First-principles data

crystal & case & functional & remark & electric quadrupole interaction constant C_Q(⁶⁷Zn) [MHz] & electric-field-gradient (EFG) asymmetry η \\
\hline
amorphous In-Ga-Zn-O (In:Ga:Zn = 1:3:6) & Zn atom (bonded to 4 O at 1.90 to 2.04 Å) (the higher in coupling of 2 such), no defects, quench #1 & r2SCAN & such values missed their lab check; a learned potential made the glass & 24.6 & 0.58 \\